According to PBE0-D3(BJ) on r2SCAN+rVV10 geometries, the reaction Si-O + H2O → Si-OH + H-O of one molecule with one Si-O bond in amorphous-phase SiO2 (at one 1.61 Å bond picked for a low transition state, with the attacked Si bonded to 4 O, and the leaving O to 2 Si at an angle of 132° to the bond) (remark: barely checked against measurements; a learned potential made the glass; probably about 0.2 eV too low, to judge by coupled cluster on molecules; a higher saddle may lie on the way) has a transition state energy ETS (referenced to the free gas and pristine glass) of 0.49 eV and an activation barrier ΔE‡ referenced to the molecule's most stable precursor state at the bond of 0.83 eV.